Simulation summary

AsCoO<sub>4</sub> in C2/m, monoclinic by r2SCAN+D3(BJ) (remark: doubtful) => harmonic average of the effective mass of holes over crystal directions 4.154 m₀
K<sub>2</sub>O<sub>8</sub>PbW<sub>2</sub> in R-3m, rhombohedral by hybrid DFT (HSE06) => harmonic average of the effective mass of holes over crystal directions 1.156 m₀